DFT results

Si vacancy with added H near the interface of pseudomorphic Si0.75Ge0.25 on Si(001), depth in Si₀.₇₅Ge₀.₂₅ = 3.4 Å, relative to interface 1; HSE06 (remark: one site in one model; this method missed its lab check); (0/-1) charge transition level above the VBM of Si₀.₇₅Ge₀.₂₅ 0.39 eV